Calculated properties

monoclinic HfO$_{2}$, interstitial copper atom neighboring a scandium atom occupying a hafnium lattice site, charge -1, spin 1/2, about C1 symmetry, nucleus: Cu with 3 O at 1.94 to 2.27 Å, 1 Sc at 2.58 Å and 3 Hf at 2.58 to 2.75 Å, part of the defect and with the most spin; PBEsol on HSE06 geometries (remark: transition-metal guests' couplings missed their lab check; this charge is never the stable one); copper-63 isotropic hyperfine parameter 1868 MHz; dipolar ⁶³Cu hyperfine coupling A$_{dip}$ (A∥ = A$_{iso}$ + 2A_dip) 40.0 MHz
α-Al$_{2}$O$_{3}$, interstitial copper atom neighboring a lanthanum atom occupying an aluminum lattice site, charge 0, spin 1/2, about C1 symmetry, nucleus: Cu with 3 O at 1.95 to 2.00 Å and 1 Al at 2.17 Å, part of the defect and with the most spin; DD-PBE0 on HSE06 geometries (remark: transition-metal guests' couplings missed their lab check; this charge is never the stable one); copper-63 isotropic hyperfine parameter 2913 MHz; dipolar ⁶³Cu hyperfine coupling A$_{dip}$ (A∥ = A$_{iso}$ + 2A_dip) 62.6 MHz
alpha-quartz SiO2 (P3221), Sn on Si's site next to interstitial Cu, charge +2, spin 1/2, about C1 symmetry, nucleus: Cu with 4 O at 1.87 to 2.22 Å, part of the defect and with the most spin; PBEsol on HSE06 geometries (remark: transition-metal guests' couplings missed their lab check; much of the isotropic part may be the PAW potential's error; the orbital term is left out, and may be large); copper-63 isotropic hyperfine parameter 123 MHz